Simulation summary

rev-vdW-DF2//r2SCAN+rVV10 run on atomic H adsorbed on 4H-SiC(000-1), with one H on each top C atom, adsorbate surface density 1.02 × 10¹⁸ m⁻² (remark: not checked against measurements) finished: adsorption energy E_ads (negative = exothermic) = -0.09 eV, adsorption energy relative to ½ H2 = 2.34 eV
r2SCAN+rVV10 on r2SCAN geometries run on bare monoclinic HfO2(-111), one impact of a neutral 50 eV Ar atom, incident along the normal, aimed at a point 0.1 Å from the middle of the widest gap between the top atoms, on a line that passes 0.30 Å from O 2.0 Å below the top and 1.78 Å from Hf 1.5 Å below the top, slab at 0 K (remark: not checked against measurements; one trajectory, not a mean) finished: lasting energy change (of the relaxed slab holding the Ar and whatever left it, at rest, over the untouched slab and the free projectile) = 8.18 eV
transition-state theory on r2SCAN+rVV10 run on α-cristobalite SiO2(101) with 4.9 single silanols per nm², etch step (*O)2(*S)SiF + H(g) → (*O)(*S)SiF• + *OH (H• breaking the Si-O back bond, from the O side; S in place of one of the site's O neighbours), 1.63 nm² cell (remark: this method missed its lab check on barriers; a lower path may exist; semilocal DFT tends to lower or remove radicals' barriers) finished: log10 of the reaction rate per free site (s⁻¹) from the gas at 1 Torr and 25 °C = -18.5, log10 of the reaction rate per free site (s⁻¹) from the gas at 1 Torr and 250 °C = -8.3, log10 of the reaction rate per free site (s⁻¹) from the gas at 1 Torr and 600 °C = -2.9
harmonic transition-state theory on rev-vdW-DF2 run on reaction Al(CH3)* → Al* + CH3* on Al/Ni-terminated NiAl(110) precovered with 12.8 Al per nm², simulation cell of 0.94 nm² in the surface plane (remark: this method missed its lab check on clean surfaces' barriers) finished: log10(kf/s⁻¹) at 200 °C = 5.3, log10(kf/s⁻¹) at 300 °C = 6.5, log10(kf/s⁻¹) at 400 °C = 7.3